Calculated properties

PbSi (space group F-43m) | PET-OMAD-S (machine-learned potential) | formation energy from the elements: 0.45 eV/atom